Computed values

- a-InGaZnO (In:Ga:Zn = 2:1:3), Ga atom (bonded to 4 O; 3.68 Å from the defect) at interstitial H (charge -1; as a hydroxyl; nearest metals Zn at 2.4 Å, Zn at 2.6 Å, In at 2.7 Å, In at 2.7 Å and Zn at 2.8 Å): LAK on r2SCAN geometries (remark: such values missed their lab check; a learned potential made the glass; it may ionize in a larger cell; metals trap two of the electrons, and in HSE06 such forms are almost never as stable as charge +1; includes a lasting rearrangement of the glass) ⁷¹Ga quadrupolar coupling constant C_Q 20.6 MHz
- amorphous Ga-Zn oxide (Ga:Zn = 1:1), Ga atom (bonded to 4 O; 3.40 Å from the defect) at an O vacancy holding one H (charge -1; as H on metal; the missing O was bonded to 1 Ga and 3 Zn; nearest metals Ga at 1.5 Å, Zn at 1.7 Å, Zn at 1.8 Å, Zn at 2.0 Å and Ga at 3.3 Å): DFT (r2SCAN) (remark: such values missed their lab check; a learned potential made the glass; metals trap two of the electrons, and in HSE06 such forms are almost never as stable as charge +1) ⁷¹Ga quadrupolar coupling constant C_Q -18.3 MHz, quadrupolar asymmetry 0.53
- a-InGaZnO (In:Ga:Zn = 4:1:1), Ga atom (bonded to 4 O; to 5 O without the defect; 2.35 Å from the defect) at an O vacancy holding two H (charge 0; as two H on metals; the missing O was bonded to 3 In and 1 Ga; nearest metals In at 2.2 Å, In at 2.2 Å, In at 2.2 Å, Ga at 2.3 Å and In at 3.1 Å): HSE06 on r2SCAN geometries (remark: such values missed their lab check; a learned potential made the glass) ⁷¹Ga quadrupolar coupling constant C_Q 13.4 MHz
- a-InGaZnO (In:Ga:Zn = 1:3:2), Ga atom (bonded to 4 O; 3.51 Å from the defect) at an O vacancy holding two H (charge +2; as one H on metal and a hydroxyl; the missing O was bonded to 2 In and 1 Ga; nearest metals Ga at 1.9 Å, In at 2.1 Å, In at 2.2 Å, Ga at 3.2 Å and Ga at 3.2 Å): DFT (r2SCAN) (remark: such values missed their lab check; a learned potential made the glass) ⁷¹Ga quadrupolar coupling constant C_Q 15.0 MHz, quadrupolar asymmetry 0.17
- a-InGaZnO (In:Ga:Zn = 2:1:2), Ga atom (bonded to 5 O; 3.55 Å from the defect) at an O vacancy holding one H (charge +1; as H on metal; the missing O was bonded to 1 In, 1 Ga and 1 Zn; nearest metals Ga at 1.8 Å, Zn at 1.9 Å, In at 2.2 Å, In at 3.5 Å and Ga at 3.5 Å): DFT (r2SCAN) (remark: such values missed their lab check; a learned potential made the glass) ⁷¹Ga quadrupolar coupling constant C_Q 15.9 MHz, quadrupolar asymmetry 0.34
- amorphous In-Ga oxide (In:Ga = 1:2), Ga atom (bonded to 5 O at 1.80 to 2.17 Å), defect-free, quenched sample 1: LAK on r2SCAN geometries (remark: such values missed their lab check; a learned potential made the glass) ⁷¹Ga quadrupolar coupling constant C_Q -28.1 MHz
- amorphous Ga-Zn-O with Ga:Zn = 2:1, Ga atom (bonded to 5 O; 3.59 Å from the defect) at an O vacancy holding one H (charge +1; as H on metal; the missing O was bonded to 2 Ga and 1 Zn; nearest metals Ga at 1.8 Å, Zn at 2.2 Å, Ga at 2.8 Å, Ga at 3.1 Å and Ga at 3.3 Å): HSE06 on r2SCAN geometries (remark: such values missed their lab check; a learned potential made the glass) ⁷¹Ga quadrupolar coupling constant C_Q 11.3 MHz
- amorphous InGaZnO<sub>4</sub> quenched at 3 K/ps, Ga atom (bonded to 4 O at 1.82 to 1.93 Å), defect-free quenched configuration #4: DFT (r2SCAN) (remark: such values missed their lab check; a learned potential made the glass; the sign means little, as η is near 1) ⁷¹Ga quadrupolar coupling constant C_Q 11.3 MHz, quadrupolar asymmetry 0.97
- amorphous Ga-Zn-O with Ga:Zn = 5:1, Ga atom (bonded to 5 O; 2.41 Å from the defect) at interstitial H (charge -1; as a hydroxyl; nearest metals Ga at 2.4 Å, Ga at 2.4 Å, Zn at 2.9 Å, Ga at 2.9 Å and Ga at 3.3 Å): HSE06 on r2SCAN geometries (remark: such values missed their lab check; a learned potential made the glass; metals trap two of the electrons, and in HSE06 such forms are almost never as stable as charge +1) ⁷¹Ga quadrupolar coupling constant C_Q 17.9 MHz
- Ga<sub>2</sub>O<sub>3</sub> in the amorphous state, Ga atom (bonded to 4 O; 3.80 Å from the defect) at an O vacancy holding two H (charge +2; as one H on metal and a hydroxyl; the missing O was bonded to 3 Ga; nearest metals Ga at 1.8 Å, Ga at 1.8 Å, Ga at 2.6 Å, Ga at 3.1 Å and Ga at 3.5 Å): HSE06 on r2SCAN geometries (remark: such values missed their lab check; a learned potential made the glass) ⁷¹Ga quadrupolar coupling constant C_Q 23.0 MHz
- a-InGaZnO (In:Ga:Zn = 2:1:1), Ga atom (bonded to 5 O; 2.62 Å from the defect) at an O vacancy holding two H (charge +2; as one H on metal and a hydroxyl; the missing O was bonded to 2 Ga and 1 Zn; nearest metals Ga at 1.8 Å, Ga at 1.9 Å, Zn at 2.1 Å, Ga at 2.5 Å and Ga at 3.7 Å): HSE06 on r2SCAN geometries (remark: such values missed their lab check; a learned potential made the glass) ⁷¹Ga quadrupolar coupling constant C_Q 6.7 MHz
- amorphous In-Ga-Zn oxide (In:Ga:Zn = 1:4:1), Ga atom (bonded to 4 O; 3.21 Å from the defect) at interstitial H (charge +1; as a hydroxyl; nearest metals Ga at 2.5 Å, In at 2.7 Å, Ga at 2.8 Å, In at 3.1 Å and Ga at 3.2 Å): DFT (r2SCAN) (remark: such values missed their lab check; a learned potential made the glass; the sign means little, as η is near 1) ⁷¹Ga quadrupolar coupling constant C_Q -14.1 MHz, quadrupolar asymmetry 0.95
- a-InGaZnO (In:Ga:Zn = 1:1:4), Ga atom (bonded to 4 O; 3.53 Å from the defect) at an O vacancy holding one H (charge -1; as H on metal; the missing O was bonded to 1 In and 3 Zn; nearest metals Ga at 1.5 Å, In at 1.8 Å, Zn at 2.5 Å, Zn at 2.6 Å and Zn at 3.3 Å): HSE06 on r2SCAN geometries (remark: such values missed their lab check; a learned potential made the glass; metals trap two of the electrons, and in HSE06 such forms are almost never as stable as charge +1) ⁷¹Ga quadrupolar coupling constant C_Q -13.6 MHz
- amorphous In-Ga-O with In:Ga = 1:5, Ga atom (bonded to 4 O; 3.65 Å from the defect) at interstitial H (charge +1; as a hydroxyl; nearest metals Ga at 2.4 Å, Ga at 2.6 Å, In at 2.7 Å, Ga at 2.9 Å and Ga at 3.6 Å): LAK on r2SCAN geometries (remark: such values missed their lab check; a learned potential made the glass) ⁷¹Ga quadrupolar coupling constant C_Q 17.4 MHz
- amorphous In-Ga-O with In:Ga = 2:1, Ga atom (bonded to 4 O at 1.83 to 1.94 Å), defect-free quenched configuration #1: r2SCAN with semicore states (remark: such values missed their lab check; a learned potential made the glass) ⁷¹Ga quadrupolar coupling constant C_Q 21.0 MHz
- amorphous In-Ga oxide (In:Ga = 1:1), Ga atom (bonded to 4 O; to 5 O without the defect; 2.51 Å from the defect) at an O vacancy (charge +2; the missing O was bonded to 2 In and 1 Ga; nearest metals Ga at 2.5 Å, In at 2.5 Å, In at 2.6 Å, Ga at 2.7 Å and In at 3.4 Å): DFT (r2SCAN) (remark: such values missed their lab check; a learned potential made the glass) ⁷¹Ga quadrupolar coupling constant C_Q 16.5 MHz, quadrupolar asymmetry 0.80
- a-InGaZnO (In:Ga:Zn = 1:1:2), Ga atom (bonded to 4 O; 2.34 Å from the defect) at interstitial H (charge +1; as a hydroxyl; nearest metals Ga at 2.3 Å, Zn at 2.4 Å, Ga at 2.7 Å, Zn at 2.9 Å and Ga at 3.6 Å): DFT (r2SCAN) (remark: such values missed their lab check; a learned potential made the glass) ⁷¹Ga quadrupolar coupling constant C_Q -17.4 MHz, quadrupolar asymmetry 0.43
- a-InGaZnO (In:Ga:Zn = 5:1:6), Ga atom (bonded to 4 O; 2.68 Å from the defect) at interstitial H (charge -1; as a hydroxyl; nearest metals Zn at 2.4 Å, Zn at 2.5 Å, Zn at 2.5 Å, Ga at 2.7 Å and In at 2.8 Å): DFT (r2SCAN) (remark: such values missed their lab check; a learned potential made the glass; it may ionize in a larger cell; metals trap two of the electrons, and in HSE06 such forms are almost never as stable as charge +1; includes a lasting rearrangement of the glass) ⁷¹Ga quadrupolar coupling constant C_Q 18.8 MHz, quadrupolar asymmetry 0.59
- a-InGaZnO (In:Ga:Zn = 2:2:1), Ga atom (bonded to 4 O; 3.61 Å from the defect) at interstitial H (charge -1; as H on metal; nearest metals In at 1.8 Å, In at 2.1 Å, Ga at 3.3 Å, Zn at 3.4 Å and In at 3.6 Å): LAK on r2SCAN geometries (remark: such values missed their lab check; a learned potential made the glass; usually not the lowest form at this charge; the sign means little, as η is near 1) ⁷¹Ga quadrupolar coupling constant C_Q 13.9 MHz
- a-InGaZnO (In:Ga:Zn = 1:3:6), Ga atom (bonded to 4 O; 2.49 Å from the defect) at interstitial H (charge +1; as a hydroxyl; nearest metals Zn at 2.4 Å, Ga at 2.5 Å, Zn at 2.6 Å, Zn at 2.8 Å and Zn at 2.9 Å): DFT (r2SCAN) (remark: such values missed their lab check; a learned potential made the glass) ⁷¹Ga quadrupolar coupling constant C_Q 15.1 MHz, quadrupolar asymmetry 0.54
- amorphous In-Ga-O with In:Ga = 3:1, Ga atom (bonded to 4 O; to 5 O without the defect; 2.22 Å from the defect) at an O vacancy (charge 0; the missing O was bonded to 2 In and 2 Ga; nearest metals Ga at 1.8 Å, In at 1.9 Å, Ga at 2.2 Å, In at 2.7 Å and Ga at 3.3 Å): LAK on r2SCAN geometries (remark: such values missed their lab check; a learned potential made the glass; it may ionize in a larger cell) ⁷¹Ga quadrupolar coupling constant C_Q 33.8 MHz
- a-InGaZnO (In:Ga:Zn = 3:1:2), Ga atom (bonded to 4 O; 2.50 Å from the defect) at interstitial H (charge -1; as a hydroxyl; nearest metals Ga at 2.5 Å, In at 2.8 Å, Zn at 2.8 Å, Zn at 3.2 Å and Ga at 3.3 Å): LAK on r2SCAN geometries (remark: such values missed their lab check; a learned potential made the glass; it may ionize in a larger cell; metals trap two of the electrons, and in HSE06 such forms are almost never as stable as charge +1) ⁷¹Ga quadrupolar coupling constant C_Q 25.3 MHz
- a-InGaZnO (In:Ga:Zn = 3:2:1), Ga atom (bonded to 4 O at 1.81 to 1.94 Å), defect-free quenched configuration #1: DFT (r2SCAN) (remark: such values missed their lab check; a learned potential made the glass) ⁷¹Ga quadrupolar coupling constant C_Q -22.6 MHz, quadrupolar asymmetry 0.34